Calculated properties

GGA-PBEsol predicts that the Cs2SnBrI3(100) surface (Immm) (5.8 Å film) has an E_vac − E_VBM of 4.72 eV.

optPBE-vdW gives the (100) surface of Li2PbGeSe4 (I-42m) (6.8 Å film) an E_vac − E_VBM of 6.19 eV.

vdW-DF3-opt1 predicts that the (001) surface of InSeO3F (P-1) (6.5 Å film) has an E_vac − E_VBM of 7.13 eV.

GGA-PBEsol predicts that the MgAg2GeS4(100) surface (I-4) (11.3 Å film) has an E_vac − E_VBM of 6.11 eV.

r2SCAN+rVV10 gives a sheet of BaV2F12 (P1) (2 layers) an E_vac − E_VBM of 10.40 eV.

r2SCAN+D3(BJ)-ATM gives the (11-20) surface of ilmenite-type ZnSiO3 (R-3) (4.8 Å film) an E_vac − E_VBM of 7.15 eV.

HSE12s predicts that the Ruddlesden–Popper NaLaTiO4(100) surface (7.5 Å film) has an E_vac − E_VBM of 6.07 eV.

GGA-PBEsol predicts that the K4ThO4(010) surface (C2/m) (3.7 Å film) has an E_vac − E_VBM of 2.50 eV.